When tetragonal Ba2Zn2Pt2F3 (P4/nmm) is calculated with r2SCAN meta-GGA, the shear modulus is 26 GPa and the Young's modulus is 69 GPa.
When tetragonal CoNi2Be7 (P4/mmm) is calculated with r2SCAN meta-GGA, the shear modulus is 109 GPa and the Young's modulus is 268 GPa.
When tetragonal U2Os2C (P4/mmm) (non-spin-polarized) is calculated with r2SCAN meta-GGA, the shear modulus is 31.7 GPa and the Young's modulus is 90.7 GPa.
We ran r²SCAN+rVV10 on SrZn2Sb2 (P-3m1) and found that its shear modulus is 17 GPa and its Young's modulus is 47 GPa.
We ran DFT (PBE) on tetragonal PdPtSi (I-4m2) and found that its shear modulus is 45 GPa and its Young's modulus is 126 GPa.
We ran r²SCAN+rVV10 on orthorhombic FrCuNpTe3 (Cmmm) and found that its shear modulus is 17 GPa and its Young's modulus is 41 GPa.
When orthorhombic CsTmZnTe3 (Cmcm) is calculated with r²SCAN+rVV10, the shear modulus is 16 GPa and the Young's modulus is 39 GPa.
When Ti3Hg2Cd3B4 (P-6m2) is calculated with r2SCAN meta-GGA, the shear modulus is 43 GPa and the Young's modulus is 113 GPa.
When rhombohedral Zr2HgS (R-3m) is calculated with r2SCAN meta-GGA, the shear modulus is 50 GPa and the Young's modulus is 131 GPa.
When trigonal Zr3Ta5V16 (P3m1) is calculated with r2SCAN meta-GGA, the shear modulus is 19 GPa and the Young's modulus is 54 GPa.
When full-Heusler Ba2AuSb is calculated with r²SCAN+rVV10, the shear modulus is 19.4 GPa and the Young's modulus is 49.6 GPa.
When cubic ScPd6Al (Fm-3m) is calculated with r2SCAN meta-GGA, the shear modulus is 56 GPa and the Young's modulus is 151 GPa.
When rhombohedral MgMnAl2O6 (R3) is calculated with r²SCAN+U, the shear modulus is 139 GPa and the Young's modulus is 345 GPa.
When tetragonal TlTe (I4/mcm) is calculated with r²SCAN+rVV10, the shear modulus is 15 GPa and the Young's modulus is 38 GPa.
When A15 Nb3Te is calculated with r2SCAN meta-GGA, the shear modulus is 92 GPa and the Young's modulus is 235 GPa.
We ran r²SCAN+rVV10 on orthorhombic Ag2BaSnS4 (I222) and found that its shear modulus is 18 GPa and its Young's modulus is 46 GPa.
When triclinic Hg3ReO6 (P-1) is calculated with r²SCAN+rVV10, the shear modulus is 8 GPa and the Young's modulus is 22.2 GPa.
We ran DFT (PBE) on cubic NaVF6 (Fm-3m) and found that its shear modulus is 8.7 GPa and its Young's modulus is 23 GPa.
When C14 VBe2 (P63/mmc) (no spin) is calculated with r2SCAN meta-GGA, the shear modulus is 151 GPa and the Young's modulus is 347 GPa.
We ran r²SCAN+U on MnSO4·H2O (C2/c) and found that its shear modulus is 21 GPa and its Young's modulus is 55 GPa.
When cubic LiAg2AlF6 (Fm-3m) is calculated with r2SCAN meta-GGA, the shear modulus is 32.4 GPa and the Young's modulus is 85 GPa.
When hexagonal Ta3Re3Si2B (P-62m) is calculated with r2SCAN meta-GGA, the shear modulus is 160.7 GPa and the Young's modulus is 408 GPa.
We ran r2SCAN meta-GGA on half-Heusler HfNiSn and found that its shear modulus is 86.5 GPa and its Young's modulus is 215 GPa. As measured, it has a shear modulus of 65.9 GPa (half-Heusler, isotropic polycrystal, printed as c44, RUS) and a Young's modulus of 161.1 GPa (half-Heusler, polycrystal, RUS).
We ran r²SCAN+U on CeCr3Re4O12 (Im-3) and found that its shear modulus is 75.1 GPa and its Young's modulus is 204 GPa.